Simulation summary

[GGA-PBEsol] LiSnAsTe (#31): magnetization M = 0.00 μB/atom
[r²SCAN+rVV10] KSnH3 (#160): magnetization M = 0.00 μB/atom
[r²SCAN] CsAu2F7 (#1): magnetization M = 0.00 μB/atom
[r²SCAN] CeNi4Si (#65): magnetization M = 0.00 μB/atom